DFT results

Cs4Tl2Rh2BrCl11 in Pm, middle pair
functional: CHGNet 0.3.0 (machine-learned potential)
interaction energy of the pair (negative for attraction): -0.002 eV

AuAlS2 in P2/c, (010) surface, 7.1 Å film
functional: HSE06
computed smallest direct gap: 2.708 eV

Y5NiTe4 in I4/m
functional: LDA
density of states within about 0.4 eV of the Fermi level: 0.698 states/eV per atom

Ti3NbGe5Si3 in P2
functional: rSCAN
density of states within about 0.4 eV of the Fermi level: 0.297 states/eV per atom

Ta2Nb5(0001) surface in R-3m, 13.3-Å-thick slab
functional: HSE06
work function: 3.9 eV

FeCuSbAsO6 in R3
functional: PBEsol
net magnetic moment: 0.3 μB/atom

Sc3InGaN5 in R3m, neutral nitrogen vacancy (site 4 of 5), 40-atom supercell, elemental reference states
functional: r2SCAN+D3(BJ)-ATM
remark: doubtful: it includes the strain energy of another functional's geometry
formation energy: 3.0 eV

Cs3RbBa4As2Sb2 in I4mm
functional: PBEsol
energy of mixing from Cs2Ba2AsSb and Rb2Ba2AsSb in the P4mm structure: 0.193 meV/atom

V2Ir3Zn in P4/mmm, neutral antisite zinc on the vanadium sublattice, supercell of 24 atoms
functional: r2SCAN
density of states within about 0.4 eV of the Fermi level: 0.679 states/eV per atom

Sr2Au3Al4Sb in P-4m2, indium-on-gold substitution (4-fold site), substitution level 1/12
functional: r2SCAN
substitution energy: 0.6 eV

Ru4RhPt3(110) surface in P4mm, 9.5-Å-thick slab
functional: HISS
work function: 5.3 eV

ThAsS(101) surface in P4/nmm, 7.2-Å-thick slab
functional: SG4
remark: doubtful: it includes the strain energy of another functional's geometry
surface energy: 1.0 J/m2

Hf5In3, film, in (110) orientation,, around 11 Å thick, {100} surface in the parent cubic setting, substitutional Sn on the outermost In sites
functional: PBEsol
mean distance to the nearest neighbour: 3.032 Å
height between the outermost atoms: 8.951 Å
distance from a replaced site to the nearest atom of the rest of the film: 3.076 Å

Ge2Si13C in Cm, As substituting for Si (site 13 of 13), 1 in 39
functional: PET-OMat-S (machine-learned potential)
substitution energy: 0.1 eV

Ca3Mg2Al7 in C2/m
functional: LDA
density of states within about 0.4 eV of the Fermi level: 0.413 states/eV per atom

Ti2Zn5Sn in Pbam, zirconium-on-titanium substitution, substitution level 1/8
functional: r2SCAN
substitution energy: -0.3 eV

WRuIr2O8 in Cmm2, neutral O vacancy (site 2 of 4), 24-atom cell
functional: PBEsol
density of states within about 0.4 eV of the Fermi level: 0.477 states/eV per atom

IrCo2NiGa4(11-20) surface in R-3m, 6.2-Å-thick slab
functional: HSE06
net magnetic moment: 0.4 μB/atom

fluorite-type PtSn2 in Fm-3m, nickel-on-platinum substitution, substitution level 1/8
functional: r2SCAN+rVV10
substitution energy: 1.0 eV

Ruddlesden–Popper Ca3Mn2O7 in Cmc21, hydrogen-on-oxygen substitution (site 3 of 4), substitution level 1/28
functional: r2SCAN
remark: not the ground state
substitution energy: 2.7 eV

CsCdCl2Br in P4/mmm, neutral cesium vacancy, supercell of 40 atoms
functional: HLE17
largest spin moment on one atom: 0.061 μB

BaIrGa6 in P4/mmm
functional: PBEsol
density of states within about 0.4 eV of the Fermi level: 0.388 states/eV per atom

Zr2PdS4 in I41/amd, selenium-on-sulfur substitution, substitution level 1/16
functional: LDA
computed gap between filled and empty levels: 0.000 eV

La4Y4Sn3GeO2 in Amm2
functional: PBEsol
formation energy: -1.5 eV/atom

Ti6Al2P in P-62m, neutral titanium vacancy (13-fold site), 54-atom supercell, elemental reference states
functional: PBEsol
formation energy: 3.0 eV

Cu3ScAl2SiSe8 in P-4
functional: r2SCAN
energy of mixing from Cu3Sc3SiSe8 and Cu3Al3SiSe8 in the P-4 structure: 5.950 meV/atom

MoPd2 in Cmcm, (100) surface, 16.4 Å film
functional: PBEsol
surface energy: 2.6 J/m2

TaSn2S3Se3 in Cm
functional: MVS
remark: doubtful: the average over energy may be far from the value at the Fermi level itself, and can even change the other way
density of states within about 0.4 eV of the Fermi level: 0.229 states/eV per atom

LaZnPS in R-3m, neutral phosphorus vacancy, 32-atom supercell, elemental reference states
functional: HSE06
remark: doubtful: it includes the strain energy of another functional's geometry
formation energy: 3.0 eV

ordered MoAs0.5P0.5 in Pmc21
functional: PBEsol
longitudinal speed of sound in a polycrystal: 6.459 km/s
transverse speed of sound in a polycrystal: 3.574 km/s
elastic Debye temperature: 480.4 K

Mg2SiO4(001) surface in Fddd, 13.5-Å-thick slab
functional: AM05
remark: doubtful: it includes the strain energy of another functional's geometry
surface energy: 1.2 J/m2

ZrCuGaSe3 in Cmcm
functional: PET-OMAD-S (machine-learned potential)
lowest optical phonon at the zone centre (negative if imaginary): 29.85 cm⁻¹